Computed values

1. AuGe in Fddd: DFT-r2SCAN interband ε2 (0.5 eV) 124, interband ε2 (0.75 eV) 67, interband ε2 (1 eV) 45, interband ε2 (1.25 eV) 34, interband ε2 (1.5 eV) 28, interband ε2 (2 eV) 21
2. ScCoNi2Ga4 in R-3m: DFT-r2SCAN interband ε2 (3 eV) 12, interband ε2 (5 eV) 9.2
3. Ca$_{3}$Cr$_{2}$(SeO$_{3}$)$_{6}$ in R-3c: r2SCAN+U shifted to the HSE06 gap refractive index at long wavelengths 1.87, electronic permittivity 3.52, refractive index at 589 nm 1.91, birefringence at long wavelengths 0.116, birefringence at 589 nm 0.124, Abbe number 36
4. C$_{24}$H$_{16}$Cu$_{2}$FeI$_{4}$N$_{8}$ in P-1: r2SCAN+rVV10 electron mass within layers 3.0 m_e, electron density of states mass 4.4 m_e, effective density of conduction states at 300 K 2.3e+20 per cm³, distance to the next conduction band 0.11 eV, hole density of states mass 16 m_e, effective density of valence states at 300 K 1.7e+21 per cm³
5. Ba$_{3}$P$_{2}$ in Ia-3: r2SCAN+rVV10 computed band gap 1.20 eV
6. La4ScSb5 in I4/mmm, 121Sb Mössbauer spectrum: r2SCAN+rVV10 mean isomer shift against InSb 1.01 mm/s
7. Er$_{7}$C$_{2}$NI$_{12}$ in P-1: DFT-HSE06 (remark: 4f levels left out) computed least direct gap 1.83 eV, computed band gap with spin-orbit coupling 1.81 eV, computed least direct gap with spin-orbit coupling 1.82 eV
8. ULi2Cs3Cl9 in P-3m1, #164: r2SCAN+U formation energy -2.21 eV per atom